{"compound": "β-Mo2N(001) surface reaction MoO2(NH)Cl2(ad) + H(ad) → MoO2(NH)Cl(ad) + HCl(ad) (Mo/N termination)", "method": "harmonic transition-state theory on rev-vdW-DF2", "remark": "this method missed its lab check on barriers; only an estimate, as no saddle converged", "log10 of the forward rate constant in s⁻¹ at 200 °C, per site at unit coverages": -8.3, "log10 of the forward rate constant in s⁻¹ at 300 °C, per site at unit coverages": -4.5, "log10 of the forward rate constant in s⁻¹ at 400 °C, per site at unit coverages": -1.8}
{"compound": "amorphous InGaZnO4", "system": "O atom (bonded to 1 In and 3 Zn; 3.15 Å from the defect) at an O vacancy (charge +2; the missing O was bonded to 3 In; nearest metals In at 2.1 Å, In at 2.2 Å, In at 2.2 Å, Zn at 3.0 Å and In at 3.2 Å)", "method": "LAK on r2SCAN geometries", "remark": "such values missed their lab check; a learned potential made the glass", "C_Q(¹⁷O) [MHz]": -1.20}
{"compound": "gallium arsenide", "space_group": "F-43m, cubic", "system": "stretched along [111] with all other stress components relaxed to a constant 4 GPa hydrostatic pressure, stress and strain in excess of their hydrostatic values", "method": "r²SCAN", "transverse strain along [1-10] at 15% tensile strain [%]": -2.0, "transverse strain along [1-10] at 17.5% tensile strain [%]": -2.0, "transverse strain along [1-10] at 20% tensile strain [%]": -2.0, "transverse strain along [1-10] at 22.5% tensile strain [%]": -1.9}
{"compound": "HZO", "space_group": "Pc, monoclinic", "system": "oxygen interstitial complexed with a hydrogen interstitial defect, polar orthorhombic phase, Hf and Zr in alternate (001) planes, charge -1, on the O site with 2 Hf at 2.04 to 2.14 Å and 1 Zr at 2.17 Å, atom: O with 2 Hf at 2.05 to 2.07 Å, 1 Zr at 2.18 Å and 5 O at 2.35 to 2.65 Å, part of the defect", "method": "r2SCAN ΔSCF", "remark": "such values missed their lab check", "ΔEB(O 1s) relative to the perfect-crystal O site average [eV]": -0.92, "initial-state contribution to the O 1s core-level shift relative to the average over O sites in the perfect crystal [eV]": -0.91, "ΔEB(O 1s) due to final-state effects (vs. site-averaged O in the pristine host) [eV]": -0.01}
{"compound": "pentatungsten trisilicide", "space_group": "I4/mcm, tetragonal", "system": "jump of one host Si atom into a neighboring Si vacancy, 3.33 Å jump between equivalent Si(8h) sites, fractional displacement (-0.16, -0.16, -0.5)", "method": "RPBE + a wind-force scattering model", "remark": "the same calculation in r2SCAN missed its lab check; its sign is often wrong in transition metals", "wind effective charge–resistivity product K for current along the hop direction (negative if the atom is pushed with the electrons) [uOhm cm]": 38}
{"compound": "S_Ir in IrAl(110) (Al/Ir-terminated, site depth 0.3 Å)", "system": "off-site relaxation of S", "method": "rev-vdW-DF2", "remark": "metastable, as the impurity lies lower away from the site", "vertical position of S above the clean surface's outermost atoms [Å]": 1.20, "off-centre displacement of the sulfur atom [Å]": 1.86, "S–Ir nearest-neighbour distance [Å]": 2.38, "S–Al nearest-neighbour distance [Å]": 2.46, "S Bader charge [e]": -1.02, "largest shift in a host atom's position [Å]": 0.18}
{"compound": "a free-standing (001) film of 10 cation layers cut from rutile (P42/mnm) TiO2", "system": "2×2 cell, with 4 H2O taken up on each face per 84 Å² cell", "method": "LDA on r2SCAN+rVV10 geometries", "remark": "the same calculation in r2SCAN+rVV10 missed its lab check", "surface energy σ (mean of both faces, relative to the crystal and free H2O at 0 K) [J/m2]": 0.23, "binding energy per adsorbed H2O relative to the pristine film (negative for favorable binding) [eV]": -1.777}
{"compound": "wurtzite AlN with 33.3% Ca and 16.7% V on the cation sublattice", "system": "0 GPa, Al24Ca16V8N48 quasirandom supercell, single configuration", "method": "r2SCAN+rVV10", "ρ [g cm⁻³]": 3.216, "effective polar-mode frequency perpendicular to the c-axis [cm-1]": 447, "effective polar phonon frequency for E ∥ c [cm-1]": 435}
{"compound": "ruthenium aluminide", "space_group": "Pm-3m, cubic", "system": "dissolved Pd, rich limits from the elemental reference phases or the onset of spontaneous vacancy formation, neglecting secondary compound phases", "method": "RPBE on r2SCAN geometries", "remark": "the same calculation in r2SCAN missed its lab check", "Ru-rich equilibrium activation enthalpy of diffusion via V_Ru, with its most stable site as the zero of energy [eV]": 3.67, "Al-rich equilibrium activation enthalpy of diffusion via V_Ru, with its most stable site as the zero of energy [eV]": 2.40}
{"compound": "amorphous InZnO_x (In/Zn = 1/3)", "system": "O atom (bonded to 4 Zn; to 5 Zn without the defect; 1.77 Å from the defect) at an O vacancy holding two H (charge +2; as one H on metal and a hydroxyl; the missing O was bonded to 2 In and 2 Zn; nearest metals Zn at 1.8 Å, Zn at 2.3 Å, In at 2.5 Å, In at 2.6 Å and Zn at 2.8 Å)", "method": "LAK on r2SCAN geometries", "remark": "such values missed their lab check; a learned potential made the glass", "C_Q(¹⁷O) [MHz]": -3.15}
{"compound": "(21-30) 180° domain wall in wurtzite CuI", "system": "IDB* with kinks 2.5 u.c. apart, migration step = shift of the existing kinks, -3% biaxial strain ⊥ c", "method": "GGA-PBEsol", "remark": "not checked against measurements", "change in polarization across the domain wall [μC/cm²]": 58.6}
{"compound": "a-In–Ga–Zn–O with cation ratio In:Ga:Zn = 1:1:2", "system": "O atom (bonded to 1 In, 1 Ga and 1 Zn; 3.35 Å from the defect) at an O vacancy holding two H (charge +2; as one H on metal and a hydroxyl; the missing O was bonded to 1 In and 3 Zn; nearest metals Zn at 2.0 Å, Zn at 2.0 Å, In at 2.1 Å, Zn at 2.4 Å and Zn at 3.6 Å)", "method": "r²SCAN", "remark": "such values missed their lab check; a learned potential made the glass", "C_Q(¹⁷O) [MHz]": 5.47, "ηQ": 0.12}